Simulation summary

Calculations on La<sub>3</sub>MoC<sub>3</sub> (space group Cmcm) with r2SCAN yield an electrons per atom (filled shells, La 5d) of 2.0, an electrons per atom (filled shells, La 4f) of 0.2, a band centre from the Fermi level (filled shells, La 4f) of -1.98 eV, an electrons per atom (filled shells, Mo 4d) of 4.9, an electrons per atom (filled shells, C 2p) of 3.2 and a band centre from the Fermi level (filled shells, C 2p) of -2.30 eV.

With r2SCAN, we obtain for SnNb(PO4)2 (space group C2/m) an electrons per atom (filled shells, Sn 5s) of 1.9, a band centre from the valence band top (filled shells, Sn 5s) of -5.42 eV, an electrons per atom (filled shells, Sn 5p) of 0.8, a band centre from the valence band top (filled shells, Sn 5p) of -6.20 eV, an electrons per atom (filled shells, Nb 4d) of 2.8 and a band centre from the valence band top (filled shells, Nb 4d) of -5.14 eV.

With r2SCAN, we obtain for ZrRh<sub>6</sub>In<sub>5</sub> (space group Cmmm) an electrons per atom (filled shells, Zr 4d) of 2.8, a band centre from the Fermi level (filled shells, Zr 4d) of -3.28 eV, an electrons per atom (filled shells, Rh 4d) of 8.5, a band centre from the Fermi level (filled shells, Rh 4d) of -2.65 eV, an electrons per atom (filled shells, In 5s) of 1.0 and a band centre from the Fermi level (filled shells, In 5s) of -6.97 eV.

Calculations on AgInBr<sub>4</sub> (space group P-42c) with r2SCAN+rVV10 yield an electrons per atom (filled shells, Ag 4d) of 9.9, a band centre from the valence band top (filled shells, Ag 4d) of -1.75 eV, an electrons per atom (filled shells, In 5s) of 0.9, a band centre from the valence band top (filled shells, In 5s) of -6.16 eV, an electrons per atom (filled shells, In 5p) of 1.4 and an electrons per atom (filled shells, Br 4p) of 5.4.

With r2SCAN, we obtain for Mg<sub>3</sub>TiPt<sub>4</sub> (space group P4/mmm) an electrons per atom (filled shells, Ti 3d) of 2.8, a band centre from the Fermi level (filled shells, Ti 3d) of -2.50 eV, an electrons per atom (filled shells, Pt 5d) of 9.2 and a band centre from the Fermi level (filled shells, Pt 5d) of -3.61 eV.

Calculations on Sn4Bi (space group R-3m) with r2SCAN+rVV10 yield an electrons per atom (filled shells, Bi 6p) of 3.0 and a band centre from the Fermi level (filled shells, Bi 6p) of -3.08 eV.

Calculations on TlMgPuCl<sub>6</sub> (space group P-31c) with r2SCAN+U yield an electrons per atom (filled shells, Tl 6s) of 2.0, a band centre from the valence band top (filled shells, Tl 6s) of -3.69 eV, an electrons per atom (filled shells, Tl 6p) of 0.6, an electrons per atom (filled shells, Pu 6d) of 1.7, an electrons per atom (filled shells, Pu 5f) of 5.2 and a band centre from the valence band top (filled shells, Pu 5f) of -0.56 eV.

Calculations on TiRhIrPt (space group Pmmm) with r2SCAN yield an electrons per atom (filled shells, Pt 5d) of 8.8 and a band centre from the Fermi level (filled shells, Pt 5d) of -4.21 eV.

Calculations on Na2Tl2CoF6 (space group C2/m) with r2SCAN+U yield an electrons per atom (filled shells, Tl 6s) of 1.7, a band centre from the valence band top (filled shells, Tl 6s) of -3.66 eV, an electrons per atom (filled shells, Tl 6p) of 0.6, a band centre from the valence band top (filled shells, Tl 6p) of -4.08 eV, an electrons per atom (filled shells, Co 3d) of 7.1 and a band centre from the valence band top (filled shells, Co 3d) of -2.24 eV.

With r2SCAN+rVV10, we obtain for Ba<sub>3</sub>PtAs<sub>4</sub> (space group Immm) an electrons per atom (filled shells, Ba 5p) of 6.0, a band centre from the Fermi level (filled shells, Ba 5p) of -13.86 eV, an electrons per atom (filled shells, Pt 5d) of 9.0, a band centre from the Fermi level (filled shells, Pt 5d) of -3.52 eV, an electrons per atom (filled shells, As 4s) of 1.7 and a band centre from the Fermi level (filled shells, As 4s) of -10.89 eV.

Calculations on Y<sub>2</sub>ScPtAu<sub>2</sub>In<sub>3</sub> (space group Amm2) with r2SCAN yield an electrons per atom (filled shells, Y 4d) of 2.1, a band centre from the Fermi level (filled shells, Y 4d) of -2.48 eV, an electrons per atom (filled shells, Sc 3d) of 1.7, a band centre from the Fermi level (filled shells, Sc 3d) of -1.93 eV, an electrons per atom (filled shells, Pt 5d) of 9.0 and a band centre from the Fermi level (filled shells, Pt 5d) of -3.48 eV.

With r2SCAN, we obtain for HgAsO<sub>3</sub> (space group P-31m) an electrons per atom (filled shells, O 2p) of 5.0 and a band centre from the valence band top (filled shells, O 2p) of -3.15 eV.

Calculations on RuSe2 (space group C2/m) with r2SCAN+rVV10 yield an electrons per atom (filled shells, Ru 4d) of 7.0, a band centre from the Fermi level (filled shells, Ru 4d) of -3.25 eV, an electrons per atom (filled shells, Se 4p) of 4.2 and a band centre from the Fermi level (filled shells, Se 4p) of -4.05 eV.

With r2SCAN, we obtain for RuSi<sub>2</sub> (space group Cmce) an electrons per atom (filled shells, Ru 4d) of 7.5, a band centre from the valence band top (filled shells, Ru 4d) of -3.45 eV, an electrons per atom (filled shells, Si 3p) of 2.6 and a band centre from the valence band top (filled shells, Si 3p) of -4.96 eV.

Calculations on LaRhZn<sub>11</sub> (space group C2/m) with r2SCAN yield an electrons per atom (filled shells, Zn 3d) of 10 and a band centre from the Fermi level (filled shells, Zn 3d) of -7.60 eV.

With r2SCAN, we obtain for Sc2Cu2In (space group P42/mnm) an electrons per atom (filled shells, In 5p) of 2.8 and a band centre from the Fermi level (filled shells, In 5p) of -2.43 eV.

With r2SCAN, we obtain for Ag4AsSe5 (space group I4) an electrons per atom (filled shells, Ag 4d) of 9.7, a band centre from the Fermi level (filled shells, Ag 4d) of -4.05 eV, an electrons per atom (filled shells, As 4s) of 1.8, a band centre from the Fermi level (filled shells, As 4s) of -10.76 eV, an electrons per atom (filled shells, As 4p) of 2.8 and an electrons per atom (filled shells, Se 4p) of 4.6.

Calculations on Sr<sub>2</sub>Ir<sub>3</sub>CuGa<sub>4</sub> (space group P-4m2) with r2SCAN yield an electrons per atom (filled shells, Ga 4p) of 2.3 and a band centre from the Fermi level (filled shells, Ga 4p) of -3.24 eV.

Calculations on Ac<sub>2</sub>Sn<sub>2</sub>O<sub>7</sub> (space group Fd-3m) with r2SCAN yield an electrons per atom (filled shells, Ac 6d) of 1.0, a band centre from the valence band top (filled shells, Ac 6d) of -1.99 eV, an electrons per atom (filled shells, Ac 5f) of 0.4, a band centre from the valence band top (filled shells, Ac 5f) of -1.70 eV, an electrons per atom (filled shells, Sn 5s) of 0.7 and a band centre from the valence band top (filled shells, Sn 5s) of -5.68 eV.

With r2SCAN, we obtain for Mg2RuGe (space group P63/mmc) an electrons per atom (filled shells, Ru 4d) of 7.9, a band centre from the Fermi level (filled shells, Ru 4d) of -2.01 eV, an electrons per atom (filled shells, Ge 4s) of 1.5, a band centre from the Fermi level (filled shells, Ge 4s) of -9.05 eV, an electrons per atom (filled shells, Ge 4p) of 3.3 and a band centre from the Fermi level (filled shells, Ge 4p) of -3.37 eV.

With r2SCAN, we obtain for CaMgAmNbO<sub>6</sub> (space group Pc) an electrons per atom (filled shells, Am 6d) of 1.2, a band centre from the valence band top (filled shells, Am 6d) of -4.53 eV, an electrons per atom (filled shells, Am 5f) of 6.2, a band centre from the valence band top (filled shells, Am 5f) of -0.76 eV, an electrons per atom (filled shells, Nb 4d) of 2.5 and a band centre from the valence band top (filled shells, Nb 4d) of -5.35 eV.

With r2SCAN+rVV10, we obtain for C4H2KN5O6 (space group P21/c) an electrons per atom (filled shells, N 2p) of 2.4, a band centre from the valence band top (filled shells, N 2p) of -6.59 eV, an electrons per atom (filled shells, H 1s) of 0.5 and a band centre from the valence band top (filled shells, H 1s) of -7.55 eV.

With r2SCAN, we obtain for Ba<sub>2</sub>Au<sub>2</sub>Sn (space group C2/c) an electrons per atom (filled shells, Sn 5p) of 3.8 and a band centre from the Fermi level (filled shells, Sn 5p) of -1.90 eV.

With r2SCAN+U, we obtain for K2Sr2PuO6 (space group C2/m) an electrons per atom (filled shells, K 3p) of 6.0, a band centre from the valence band top (filled shells, K 3p) of -13.24 eV, an electrons per atom (filled shells, Pu 6d) of 1.6, a band centre from the valence band top (filled shells, Pu 6d) of -3.31 eV, an electrons per atom (filled shells, Pu 5f) of 4.7 and a band centre from the valence band top (filled shells, Pu 5f) of -2.05 eV.